DFT results

a-InGaZnO (In:Ga:Zn = 2:1:1), In atom (bonded to 5 O at 2.11 to 2.24 Å) (the higher in coupling of 2 such), quenched structure 2, no defects by r²SCAN with semicore states (remark: such values missed their lab check, which had only other elements; a learned potential made the glass) => QCC C_Q for In-115 252 MHz
a-In-Ga-O (cation ratio In:Ga = 3:1), In atom (bonded to 6 O at 2.15 to 2.34 Å), quenched structure 4, no defects by r²SCAN with semicore states (remark: such values missed their lab check, which had only other elements; a learned potential made the glass) => QCC C_Q for In-115 -174 MHz
a-In-Zn-O (cation ratio In:Zn = 1:5), In atom (bonded to 6 O; 3.94 Å from the defect) at interstitial H (charge -1; as H on metal; nearest metals Zn at 1.7 Å, Zn at 1.7 Å, In at 2.7 Å, In at 3.0 Å and Zn at 3.0 Å) by HSE06 on r²SCAN geometries (remark: such values missed their lab check, which had only other elements; a learned potential made the glass; usually not the lowest form at this charge) => QCC C_Q for In-115 154 MHz
amorphous In-Ga oxide (In:Ga = 1:2), In atom (bonded to 4 O and 1 H; to 6 O without the defect; 2.00 Å from the defect) at an O vacancy holding two H (charge 0; as two H on metals; the missing O was bonded to 1 In and 2 Ga; nearest metals Ga at 1.9 Å, In at 2.4 Å, In at 3.1 Å, Ga at 3.3 Å and Ga at 3.4 Å) by r2SCAN (remark: such values missed their lab check, which had only other elements; a learned potential made the glass; includes a lasting rearrangement of the glass) => QCC C_Q for In-115 -315 MHz, asymmetry ηQ of the quadrupole coupling tensor 0.36
a-In-Ga-O (cation ratio In:Ga = 1:5), In atom (bonded to 5 O at 2.07 to 2.37 Å), quenched structure 1, no defects by HSE06 on r²SCAN geometries (remark: such values missed their lab check, which had only other elements; a learned potential made the glass) => QCC C_Q for In-115 413 MHz
amorphous form of InGaZnO₄, In atom (bonded to 6 O at 2.07 to 2.34 Å), quenched structure 2, no defects by r2SCAN (remark: such values missed their lab check, which had only other elements; a learned potential made the glass) => QCC C_Q for In-115 196 MHz, asymmetry ηQ of the quadrupole coupling tensor 0.45
a-InGaZnO (In:Ga:Zn = 10:1:1), In atom (bonded to 6 O; 3.47 Å from the defect) at an O vacancy holding one H (charge -1; as H on metal; the missing O was bonded to 3 In and 1 Zn; nearest metals In at 1.7 Å, In at 2.0 Å, In at 2.3 Å, In at 3.5 Å and In at 3.9 Å) by LAK on r²SCAN geometries (remark: such values missed their lab check, which had only other elements; a learned potential made the glass; it may ionize in a larger cell; metals trap two of the electrons, and in HSE06 such forms are almost never as stable as charge +1; the sign means little, as η is near 1) => QCC C_Q for In-115 230 MHz
amorphous form of In₂O₃, In atom (bonded to 5 O and 1 H; to 6 O without the defect; 2.03 Å from the defect) at an O vacancy holding one H (charge +1; as H on metal; the missing O was bonded to 4 In; nearest metals In at 2.0 Å, In at 2.1 Å, In at 2.4 Å, In at 2.4 Å and In at 3.7 Å) by HSE06 on r²SCAN geometries (remark: such values missed their lab check, which had only other elements; a learned potential made the glass) => QCC C_Q for In-115 99 MHz